Q: What does DFT-r2SCAN give for FeCo3Si2 (C2/m) (C2/m order with 41% unlike pairs) (remark: doubtful)?
A: The energy difference ΔE with respect to the C2/m arrangement having 47% dissimilar-atom pairs is 157.1 meV atom⁻¹.